Computed values

Within LAK with a full core hole on r²SCAN geometries, an O atom (of a hydroxyl; neighbours In at 2.17 Å (which has 5 O), In at 2.33 Å (6 O), In at 2.34 Å (5 O); H at 0.970 Å; 0.97 Å from the defect) at interstitial H (charge +1; as a hydroxyl; nearest metals In at 2.5 Å, In at 2.5 Å, In at 2.6 Å, In at 2.7 Å and In at 3.5 Å) in amorphous InZnO_x (In/Zn = 1/2) (1 eV smearing, energy calibration from the experimental ZnO peak position) (remark: not checked against measurements; a learned potential made the glass; includes a lasting rearrangement of the glass) is found to have an O K-edge XAS peak cross-section (1st of 2 peaks) of 1.26 Mb and an oxygen K-edge photoabsorption cross section at peak 2 of 2 of 0.76 Mb.
Within r²SCAN with a full core hole, an O atom (neighbours Zn at 1.90 Å (which has 4 O), Zn at 1.94 Å (3 O), Zn at 2.01 Å (4 O), Zn at 2.06 Å (3 O); 2.82 Å from the defect) at an O vacancy (charge 0; the missing O was bonded to 4 Zn; nearest metals Zn at 1.5 Å, Zn at 1.7 Å, Zn at 2.0 Å, Zn at 2.1 Å and Zn at 2.8 Å) in amorphous Ga-Zn oxide (Ga:Zn = 1:5) (1 eV broadening, energy scale calibrated to ZnO's measured peak) (remark: not checked against measurements; a learned potential made the glass) is found to have an O K-edge XAS peak cross-section (1st of 3 peaks) of 1.02 Mb, an oxygen K-edge photoabsorption cross section at peak 2 of 3 of 0.40 Mb and an O K-edge NEXAFS cross section at the 3rd of 3 maxima of 0.42 Mb.
An O atom (neighbours Ga at 1.87 Å (which has 4 O), Zn at 1.89 Å (3 O), Zn at 2.06 Å (4 O), Zn at 2.12 Å (4 O); 3.26 Å from the defect) at an O vacancy (charge +2; the missing O was bonded to 2 Ga and 2 Zn; nearest metals Zn at 1.8 Å, Zn at 2.5 Å, Ga at 2.5 Å, Ga at 2.6 Å and Zn at 3.5 Å) in low-density a-InGaZnO4 model with ρ = 5.24 g·cm⁻³ (1 eV smearing, energy calibration from the experimental ZnO peak position) was studied in LAK with a full core hole on r²SCAN geometries (remark: not checked against measurements; a learned potential made the glass; includes a lasting rearrangement of the glass), where its O K-edge XAS peak cross-section (1st of 5 peaks) equals 1.04 Mb, its oxygen K-edge photoabsorption cross section at peak 2 of 5 equals 0.91 Mb, its O K-edge NEXAFS cross section at the 3rd of 5 maxima equals 0.63 Mb, its σ_peak (O K-edge, peak 4 of 5) equals 0.49 Mb and its σ_peak (O K-edge, peak 5 of 5) equals 0.45 Mb.
An O atom (neighbours Ga at 1.84 Å (which has 4 O), Ga at 1.87 Å (4 O), Ga at 1.88 Å (4 O)) in amorphous InGaO_x (In/Ga = 1/2) (quenched structure 1, no defects, broadening of 1 eV, energy axis shifted so the ZnO peak matches experiment) was studied in r²SCAN with half a core hole (remark: not checked against measurements; a learned potential made the glass), where its O K-edge XAS peak cross-section (1st of 3 peaks) equals 0.75 Mb, its oxygen K-edge photoabsorption cross section at peak 2 of 3 equals 1.36 Mb and its O K-edge NEXAFS cross section at the 3rd of 3 maxima equals 0.55 Mb.
Within LAK with a full core hole on r²SCAN geometries, an O atom (neighbours Ga at 1.87 Å (which has 4 O), Ga at 1.87 Å (4 O), Zn at 1.97 Å (4 O); 2.53 Å from the defect) at an O vacancy (charge 0; the missing O was bonded to 2 Ga and 1 Zn; nearest metals Ga at 1.4 Å, Ga at 1.6 Å, Zn at 2.3 Å, Ga at 2.8 Å and Ga at 3.2 Å) in amorphous GaZnO_x (Ga/Zn = 5/1) (1 eV smearing, energy calibration from the experimental ZnO peak position) (remark: not checked against measurements; a learned potential made the glass) is found to have an O K-edge XAS peak cross-section (1st of 2 peaks) of 1.32 Mb and an oxygen K-edge photoabsorption cross section at peak 2 of 2 of 0.35 Mb.
Within r²SCAN with a full core hole, an O atom (neighbours Zn at 1.92 Å (which has 4 O), Zn at 1.95 Å (4 O), Zn at 1.96 Å (4 O), In at 2.13 Å (5 O)) in amorphous In-Ga-Zn oxide (In:Ga:Zn = 2:1:2) (defect-free, quenched sample 5, 1 eV broadening, energy scale calibrated to ZnO's measured peak) (remark: not checked against measurements; a learned potential made the glass) is found to have an O K-edge XAS peak cross-section (1st of 4 peaks) of 1.00 Mb, an oxygen K-edge photoabsorption cross section at peak 2 of 4 of 0.79 Mb, an O K-edge NEXAFS cross section at the 3rd of 4 maxima of 0.78 Mb and a σ_peak (O K-edge, peak 4 of 4) of 0.53 Mb.
An O atom (neighbours Zn at 2.01 Å (which has 4 O), Zn at 2.09 Å (5 O), In at 2.16 Å (6 O), In at 2.30 Å (6 O)) in amorphous indium gallium zinc oxide with an atomic ratio of In:Ga:Zn = 2:1:3 (quenched structure 1, no defects, broadening of 1 eV, energy axis shifted so the ZnO peak matches experiment) was studied in r²SCAN with half a core hole (remark: not checked against measurements; a learned potential made the glass), where its O K-edge XAS peak cross-section (1st of 2 peaks) equals 1.56 Mb and its oxygen K-edge photoabsorption cross section at peak 2 of 2 equals 0.93 Mb.
Within r²SCAN with a full core hole, an O atom (of a hydroxyl; neighbours In at 2.23 Å (which has 6 O), In at 2.26 Å (5 O), In at 2.40 Å (6 O); H at 0.984 Å; 0.98 Å from the defect) at interstitial H (charge +1; as a hydroxyl; nearest metals Ga at 2.5 Å, In at 2.6 Å, In at 2.6 Å, In at 2.8 Å and Zn at 3.2 Å) in amorphous indium gallium zinc oxide with an atomic ratio of In:Ga:Zn = 2:3:1 (1 eV smearing, energy calibration from the experimental ZnO peak position) (remark: not checked against measurements; a learned potential made the glass; includes a lasting rearrangement of the glass) is found to have an O K-edge XAS peak cross-section (1st of 3 peaks) of 0.98 Mb, an oxygen K-edge photoabsorption cross section at peak 2 of 3 of 1.25 Mb and an O K-edge NEXAFS cross section at the 3rd of 3 maxima of 1.38 Mb.
An O atom (neighbours Ga at 1.88 Å (which has 6 O), Ga at 1.92 Å (5 O), Zn at 1.94 Å (4 O), Zn at 2.37 Å (5 O)) in amorphous indium gallium zinc oxide with an atomic ratio of In:Ga:Zn = 3:2:1 (quenched structure 6, no defects, broadening of 1 eV, energy axis shifted so the ZnO peak matches experiment) was studied in LAK with a full core hole on r²SCAN geometries (remark: not checked against measurements; a learned potential made the glass), where its O K-edge XAS peak cross-section (1st of 2 peaks) equals 1.36 Mb and its oxygen K-edge photoabsorption cross section at peak 2 of 2 equals 0.63 Mb.
The mean spectrum of 48 random O atoms in amorphous InZnO_x (In/Zn = 1/5) (without defects, with a broadening of 1 eV, energy calibration based on the measured peak position of ZnO) was studied in LAK with a full core hole on r²SCAN geometries (remark: not checked against measurements; a learned potential made the glass), where its maximum cross section σ_max of the sole O K-edge absorption peak equals 0.88 Mb.
An O atom (neighbours Zn at 1.99 Å (which has 4 O), In at 2.17 Å (6 O), In at 2.22 Å (5 O), In at 2.23 Å (6 O)) in amorphous InZnO_x (In/Zn = 5/1) (quenched structure 3, no defects, broadening of 1 eV, energy axis shifted so the ZnO peak matches experiment) was studied in LAK with a full core hole on r²SCAN geometries (remark: not checked against measurements; a learned potential made the glass), where its O K-edge XAS peak cross-section (1st of 3 peaks) equals 1.00 Mb, its oxygen K-edge photoabsorption cross section at peak 2 of 3 equals 0.70 Mb and its O K-edge NEXAFS cross section at the 3rd of 3 maxima equals 0.71 Mb.
Within r²SCAN with a full core hole, an O atom (neighbours Ga at 1.83 Å (which has 5 O), Zn at 1.96 Å (4 O), Zn at 1.98 Å (4 O)) in amorphous GaZnO_x (Ga/Zn = 1/1) (quenched structure 3, no defects, broadening of 1 eV, energy axis shifted so the ZnO peak matches experiment) (remark: not checked against measurements; a learned potential made the glass) is found to have an O K-edge XAS peak cross-section (1st of 3 peaks) of 0.85 Mb, an oxygen K-edge photoabsorption cross section at peak 2 of 3 of 1.11 Mb and an O K-edge NEXAFS cross section at the 3rd of 3 maxima of 0.36 Mb.
An O atom (neighbours Ga at 1.85 Å (which has 4 O), Ga at 1.99 Å (6 O), In at 2.07 Å (6 O)) in amorphous indium gallium zinc oxide with an atomic ratio of In:Ga:Zn = 2:2:1 (defect-free melt-quenched model 7, after rearrangement to a lower-energy configuration, 1 eV broadening, energies calibrated against the measured peak of ZnO) was studied in r²SCAN with a full core hole (remark: not checked against measurements; a learned potential made the glass), where its O K-edge XAS peak cross-section (1st of 4 peaks) equals 1.01 Mb, its oxygen K-edge photoabsorption cross section at peak 2 of 4 equals 0.77 Mb, its O K-edge NEXAFS cross section at the 3rd of 4 maxima equals 0.65 Mb and its σ_peak (O K-edge, peak 4 of 4) equals 0.38 Mb.
Within LAK with a full core hole on r²SCAN geometries, an O atom (neighbours In at 2.07 Å (which has 5 O), In at 2.21 Å (6 O), In at 2.26 Å (6 O), In at 2.51 Å (5 O); 2.67 Å from the defect) at an O vacancy (charge 0; the missing O was bonded to 4 In; nearest metals In at 1.4 Å, In at 2.0 Å, In at 2.4 Å, In at 2.5 Å and Zn at 3.3 Å) in amorphous InZnO_x (In/Zn = 1/1) (1 eV smearing, energy calibration from the experimental ZnO peak position) (remark: not checked against measurements; a learned potential made the glass) is found to have an O K-edge XAS peak cross-section (1st of 4 peaks) of 0.78 Mb, an oxygen K-edge photoabsorption cross section at peak 2 of 4 of 0.74 Mb, an O K-edge NEXAFS cross section at the 3rd of 4 maxima of 0.74 Mb and a σ_peak (O K-edge, peak 4 of 4) of 0.38 Mb.
Within r²SCAN with half a core hole, an O atom (neighbours Ga at 1.83 Å (which has 4 O), Ga at 1.85 Å (5 O), Ga at 1.89 Å (5 O)) in a-Ga2O3 (quenched structure 7, no defects, broadening of 1 eV, energy axis shifted so the ZnO peak matches experiment) (remark: not checked against measurements; a learned potential made the glass) is found to have an O K-edge XAS peak cross-section (1st of 4 peaks) of 0.76 Mb, an oxygen K-edge photoabsorption cross section at peak 2 of 4 of 1.09 Mb, an O K-edge NEXAFS cross section at the 3rd of 4 maxima of 0.80 Mb and a σ_peak (O K-edge, peak 4 of 4) of 0.65 Mb.
Within LAK with a full core hole on r²SCAN geometries, an O atom (neighbours Ga at 1.80 Å (which has 4 O), Ga at 1.82 Å (4 O), In at 2.20 Å (6 O); 2.54 Å from the defect) at an O vacancy (charge +2; the missing O was bonded to 1 In and 2 Ga; nearest metals Ga at 2.6 Å, In at 2.7 Å, In at 2.9 Å, Ga at 2.9 Å and Ga at 3.5 Å) in amorphous InGaO_x (In/Ga = 2/1) (1 eV smearing, energy calibration from the experimental ZnO peak position) (remark: not checked against measurements; a learned potential made the glass; includes a lasting rearrangement of the glass) is found to have an O K-edge XAS peak cross-section (1st of 4 peaks) of 0.86 Mb, an oxygen K-edge photoabsorption cross section at peak 2 of 4 of 0.89 Mb, an O K-edge NEXAFS cross section at the 3rd of 4 maxima of 0.90 Mb and a σ_peak (O K-edge, peak 4 of 4) of 0.40 Mb.